Calculated properties

In2GaAl2N5 (R3m, no. 160), Al(In)^× defect (site 1 of 2), 30-atom cell, from the pure elements / AM05 / E_f -3.26 eV